PBEsol+SOC run on SrHfO3 (No. 63), Ru atom occupying a Sr lattice site (4-fold site), sublattice concentration 1/8 finished: net spin moment of the cell = 3.978 μB, largest spin moment on one atom = 3.086 μB, largest orbital moment on one atom, in size = 0.375 μB
DFT (PBEsol) run on WCo2Pt (I-4m2), (100) surface, 9.1 Å film finished: net moment = 0.42 μB per atom
HISS run on BaRh3B2 (No. 191), Ni atom occupying a Rh lattice site, sublattice concentration 1/18 finished: density of states within about 0.4 eV of the Fermi level = 0.199 states/eV per atom
DFT (PBEsol) run on ordered CdSe0.5Te0.5(100) surface (No. 31), 8.9-Å-thick slab finished: surface energy = 0.28 J/m²